First-principles data

wurtzite-derived Zn3WN4
functional: derived from first-order quasi-harmonic phonons in HSE06 (with r²SCAN's k-mesh correction)
HSE06-calculated strength of the thermoelastic relaxation at 300 K: 4.93 parts per thousand